First-principles data

## Pt6Rh2Nb (space group P42/mnm)
r²SCAN results
mean Bader basin volume (Nb): 11.1 Å³
mean Bader basin volume (Rh): 13.9 Å³
mean Bader basin volume (Pt): 16.1 Å³

## Ru2NiSr6O12 (space group C2/m), 99Ru nuclear gamma resonance (NGR) spectrum
r²SCAN results
isomer shift against Ru metal (Ru): 0.05 mm/s
quadrupole coupling (Ru): 0.06 mm/s
field gradient Vzz (Ru): 0.81 ×10²¹ V/m²
field gradient's asymmetry (Ru): 0.89

## AuAc3O6 (space group P2/m)
r²SCAN results
mean Bader charge (Au): 1.04 e
mean Bader charge (Ac): 2.25 e
mean Bader charge (O): -1.30 e

## Ho3Pt (space group Pnma)
r²SCAN results
plasma frequency: 1.93 eV
rms Fermi velocity: 2.07 ×10⁵ m/s
resistivity times mean free path: 29.7 ×10⁻¹⁶ Ω m²
lowest plasma frequency: 1.78 eV
highest plasma frequency: 2.03 eV
resistivity times mean free path along best axis: 25.6 ×10⁻¹⁶ Ω m²

## La12GeSi6 (space group Im-3)
r²SCAN results
shear modulus: 6.5 GPa
Young's modulus: 18.4 GPa
Poisson ratio: 0.42
density: 5.56 g/cm³
hydrostatic bulk modulus: 40.0 GPa
universal anisotropy index: 9.1

## HfCeSr2As4 (space group P2/m)
r2SCAN + SOC results
valence split off energy: 0.13 eV
valence spin splitting: 0.00 meV
valence spin splitting coefficient α: 0.00 eV Å
conduction spin splitting: 0.00 meV
conduction spin splitting coefficient α: 0.00 eV Å

## Sn4In3ZnBa2 (space group P-4m2)
r²SCAN results
states at the Fermi level: 0.26 per eV per atom

## FeMg2BiO6 (space group R3)
r2SCAN+U shifted to the HSE06 gap results
refractive index at 589 nm (across c): 2.31
refractive index at 589 nm (along c): 2.29

## TlGeBrF6 (space group P1)
HSE06 results
calculated least direct gap: 2.22 eV
calculated band gap with spin-orbit coupling: 2.12 eV
calculated least direct gap with spin-orbit coupling: 2.21 eV

## C16H20NiO10 (space group P-1)
HSE06 results
calculated least direct gap: 3.79 eV

## C3H3F3N4 (space group P21/c)
r2SCAN+rVV10 results
mean electron mass: 5.00 electron masses

## Lu3ScO6 (space group R-3)
r²SCAN results
field gradient Vzz (Lu): -16.7 ×10²¹ V/m²
field gradient's asymmetry (Lu): 0.47
quadrupole coupling size (Lu): 1411 MHz
highest NQR line (Lu): 295 MHz

## SnPt6Pd12 (space group R-3)
r²SCAN results
mean Bader charge (Pd): 0.00 e
mean Bader charge (Pt): -0.16 e
mean Bader charge (Sn): 0.96 e

## BeTlF3 (space group Pnma)
HSE06 results
calculated least direct gap: 5.82 eV
calculated band gap with spin-orbit coupling: 5.53 eV
calculated least direct gap with spin-orbit coupling: 5.59 eV

## Ti4CuZn3 (space group P4/mmm)
r²SCAN results
absorption of a small sphere in water (400 to 700 nm): 16 μm²/μm³
absorption of a small sphere in water (700 to 1350 nm): 7.0 μm²/μm³

## ScCd3Rb2F12 (space group R-3m)
r²SCAN results
electrons per atom (filled shells, F 2p): 5.7
band centre from the Fermi level (filled shells, F 2p): -1.74 eV

## Ni2VB4 (space group Immm)
r²SCAN results
absorption of a small sphere in water (400 to 700 nm): 14 μm²/μm³
absorption of a small sphere in water (700 to 1350 nm): 4.9 μm²/μm³

## CrMo6Nb (space group Amm2)
r²SCAN results
energy of formation: 0.0 eV per atom

## Hf2MgK2Se6 (space group C2/m)
r2SCAN+rVV10 results
distance to the next valence band: 0.00 eV

## Fe2LaSiP (space group I4mm)
r²SCAN results
log moment slope with log volume: 1.06
hydrostatic bulk modulus: 89.0 GPa

## AcScPuO6 (space group P-31c)
r²SCAN results
net moment: 0.2 μB per atom

## VNiGa2 (space group P4/mmm)
r²SCAN results
states at the Fermi level: 0.52 per eV per atom

## Ca3Pt4Ga4 (space group I-43m)
r²SCAN results
nearest neighbours (Pt–Ga): 2.37 Å
nearest neighbours (Ca–Ga): 3.15 Å

## CaV2Ru3 (space group P4/mmm)
r²SCAN results
nearest neighbours (V–Ru): 2.49 Å
nearest neighbours (Ca–Ca): 3.02 Å